tetragonal CaPdRuGe₂ [I4̄m2, tetragonal]
functional: r2SCAN+rVV10+SOC
density of states within about 0.4 eV of the Fermi energy: 0.370 states/eV per atom

cubic CoAsTe [P2₁3, cubic]
functional: MACE-MPA-0 (machine-learned potential)
compression modulus: 110 GPa

monoclinic HfW₃Pd₄Si₄ [Pm, monoclinic]
functional: DFT-HSE06
average volume per atom: 14.7 A^3/atom

MgZnSi2N4 [I-4]
functional: DFT-HSE06
average volume per atom: 10.4 A^3/atom